DFT results

## La3Co7Pd2 (R-3m)
LDA results
magnetic moment: 0.60 μB per atom

## Bi3Au12Sb (Fmm2, No. 42)
r2SCAN results
density of states N(E) averaged over approximately EF ± 0.4 eV: 0.354 states/eV per atom